Measurements on unstrained SnS (Pnma) find a band gap of 1.07 eV. Calculations on SnS (Fm-3m) (on the lattice of GeS) with LAK (remark: doubtful: the k-points may have missed a band edge, or a crossing of bands) yield a computed band-gap energy of 0.5 eV.
With PBE+D3(BJ), we obtain for Pb2CaI6 (P3m1) (under biaxial strain of +1.5% in the (0001) plane) a cell volume per atom of 42 Å³/atom.
With r2SCAN, we obtain for Na2S (P6_3/mmc) a computed band-gap energy of 2.5 eV.
With PBEsol, we obtain for KCdI3 (Pm-3m) (under 4 GPa pressure) a density of electronic states g(E) within roughly 0.2 eV on either side of the Fermi level of 0.233 states/eV per atom.